Simulation summary

Within r2SCAN meta-GGA, tetragonal SrPd2Ge2 (1 0 1) (No. 139) (outermost layer half a plane of Sr, subsurface Pd) is found to have a vertical relaxation of surface strontium (negative towards the centre of the slab) of -0.20 Å.